First-principles data

compound & symmetry & system & theory & remark & result \\
\hline
C$_{3}$N$_{2}$Ti$_{8}$ & No. 12 & Be interstitial & r2SCAN meta-GGA & - & binding energy of one added Be atom -1.65 eV; volume that one added Be atom takes up 7.9 Å³; change of the cell's net moment with one Be atom added 0.00 μB \\
Ni5Si2 & Cccm & interstitial Be & r2SCAN meta-GGA & with the framework broken & binding energy of one added Be atom -0.02 eV \\
MgN$_{3}$Zr$_{2}$ & No. 62 & Be interstitial & r2SCAN meta-GGA & - & binding energy of one added Be atom -3.22 eV; volume that one added Be atom takes up 6.8 Å³; change of the cell's net moment with one Be atom added 0.00 μB \\
CuNi$_{3}$ & No. 139 & Be interstitial & r2SCAN meta-GGA & - & binding energy of one added Be atom -1.58 eV; volume that one added Be atom takes up 10.6 Å³; change of the cell's net moment with one Be atom added -1.08 μB \\
Y3AlN & Pm-3m & interstitial Be & r2SCAN meta-GGA & - & binding energy of one added Be atom -2.19 eV; volume that one added Be atom takes up 11.1 Å³; change of the cell's net moment with one Be atom added 0.00 μB \\
HfN$_{2}$Ti$_{3}$ & No. 38 & Be interstitial & r2SCAN meta-GGA & - & binding energy of one added Be atom -1.87 eV; volume that one added Be atom takes up 6.2 Å³; change of the cell's net moment with one Be atom added 0.00 μB \\
monoclinic cobalt monogermanide & - & Be interstitial & r2SCAN meta-GGA & - & binding energy of one added Be atom -0.21 eV; volume that one added Be atom takes up 3.9 Å³; change of the cell's net moment with one Be atom added 0.00 μB \\
Mn$_{4}$Si$_{7}$ & No. 116 & Be interstitial & r2SCAN meta-GGA & may include the filling of a band & binding energy of one added Be atom -1.86 eV \\